Calculated properties

crystal & system & method & remark & result \\
\hline
reaction Rh(EtCp)* + O* → Rh(cyclo[C(CHCH3)CHCHCHCH])* + OH* on Rh(100) & - & optB88-vdW//rev-vdW-DF2 & this method puts whole depositions too far uphill; an adsorbate's ring lies on the surface, and has nearly left its metal & reaction energy relative to isolated adsorbed species, without coadsorbate interactions -0.53 eV \\
reaction Al(iPr-amd)(CH3)2* → Al(iPr-amd)(CH3)* + CH3* on Al/Cu-terminated η2-CuAl(001) (axes b < c < a) & iPr-amd: N,N'-diisopropylacetamidinate & RPBE//rev-vdW-DF2 & this method puts whole depositions too far uphill & reaction energy relative to isolated adsorbed species, without coadsorbate interactions -1.07 eV \\
Ge(111) with a single hydrogen atom chemisorbed on each first-layer germanium atom & etch step (*Ge)GeHCl2 → *GeCl + GeHCl(g) (GeHCl leaving), periodic slab with a lateral area of 1.25 nm² & RPBE//r2SCAN+rVV10 & not checked against measurements & reaction energy to the adsorbed final state, before desorption 0.97 eV \\
AlHI$_{2}$(ads) → AlHI(ads) + I(ads) on Al-terminated Ni$_{2}$Al$_{3}$(10$\bar{1}$1) & - & r2SCAN+rVV10//rev-vdW-DF2 & this method puts whole depositions too far uphill & reaction energy relative to isolated adsorbed species, without coadsorbate interactions -0.23 eV \\
the reaction AlH2(Cp)* → AlH(Cp)* + H* on Al-terminated NiAl(100) & - & r2SCAN+rVV10//rev-vdW-DF2 & this method puts whole depositions too far uphill; an adsorbate's ring lies on the surface, and has nearly left its metal & reaction energy relative to isolated adsorbed species, without coadsorbate interactions 0.02 eV \\
low-density a-SiO$_{2}$ & reaction Si-O + H2 → Si-H + H-O of one molecule with one Si-O bond, single site chosen for a low-energy product: bond length 1.64 Å, Si under attack with 4 O neighbors, departing O with 2 Si neighbors and a bond angle of 134° & r2SCAN on r2SCAN+rVV10 geometries & the same calculation in r2SCAN+rVV10 missed its lab check on reaction energies; the glass is a bond-switching model & energy of the product minus that of the free molecule plus the empty glass 0.51 eV \\